Calculated properties

1. LuOH (R-3m, no. 166): DFT-LDA calculated VBM–CBM gap 2.46 eV